crystal & symmetry & method & hole mass (harmonic mean over directions) [m_e] \\
\hline
mercury zinc selenide Hg$_{2}$ZnSe$_{3}$ & C2 & PW91 & 0.652 \\